Calculated properties

hybrid DFT (HSE06) gives BaSO4 [Imma] a magnetic moment of 0.00 Bohr magnetons per atom.
BEEF-vdW gives Ca2ZnGe [P2_1/m, #11] a volume of 25.9 Å^3/atom.
r2SCAN+U predicts that CoThBr6 [R-3, #148] has a ρ of 5.07 g/cm3 and a ΔE vs. competing phases of 80 meV per atom.
r2SCAN+U gives chromium(II) fluoride (CrF2) [C2/c, #15] a theoretical direct band gap of 2.75 eV.
rev-vdW-DF2 predicts that (Br2)(Cl2)(ICl3) [P1, #1] has a ρ of 3.14 g/cm3.
LDA against the same structure gives Zn(OH)F [P3m1] (compare: structure) an E − E_ref (LDA, ref: lower-energy structure in the trial report) of 53 meV per atom.
DFT (r2SCAN) gives Cs2U2O7 [C2/m] a magnetic moment of 0.00 Bohr magnetons per atom.
GW (G0W0 from r2SCAN) gives titanium niobium oxide (TiNb2O7) [Cm, #8] (start: r²SCAN) a theoretical VBM–CBM gap of 3.69 eV.
r2SCAN+rVV10 predicts that Cu2GaAlSe4 [I-42m] has a ρ of 5.23 g/cm3, a ΔE vs. competing phases of 13 meV per atom and a crystal binding energy relative to isolated atoms of 3.87 eV per atom.
r2SCAN+U gives NiMnO2 [Fd-3m, #227] a magnetic moment of 0.00 Bohr magnetons per atom.
r2SCAN+rVV10 gives NaCuSnS3 [Cmcm, #63] a ρ of 4.25 g/cm3, a ΔE vs. competing phases of 105 meV per atom and a crystal binding energy relative to isolated atoms of 3.64 eV per atom.
DFT (r2SCAN) gives TiPtSi [P-62m, #189] a heat of formation of -1.02 eV per atom.